{"compound": "inward diffusion of C at the Si/Ti-terminated C54-TiSi2(131) surface", "system": "axes a < b < c, 1.4 C atoms/nm², from its most stable site on the surface to that up to 2.15 Å deep", "method": "r2SCAN+rVV10 + harmonic transition-state theory on rescaled rev-vdW-DF2 geometries and vibrations", "remark": "not checked against measurements; the highest saddle may be that of a move along the surface; rough, as the saddle is mainly a motion of other atoms; the saddle leads to a state with a displaced host atom", "log₁₀(k/s⁻¹) at 200 °C": 6.0, "log₁₀(k/s⁻¹) at 300 °C": 7.2, "log₁₀(k/s⁻¹) at 400 °C": 8.0}
{"compound": "hydroxylated α-Al2O3(0001), with 15.3 bridging OH per nm²", "system": "band of the symmetric Hf-O stretch of O bonded to two Al and Hf (mixed with the Al-O stretch of O bonded to two Al and Hf; skeletal bend at Al bonded to six O; one mode per cell) at the reacting site after the step O-H* + O-Hf(OH)3* → (O)2Hf(OH)2* + H2O (earlier: HfCl4 binds at O-H and loses Cl as HCl, then H2O replaces the grafted group's Cl with OH, releasing HCl (three times)), 1.4 nm² cell", "method": "rev-vdW-DF2", "remark": "such values missed their lab check in r2SCAN+rVV10; the product may have lower forms", "harmonic frequency [1/cm]": 836}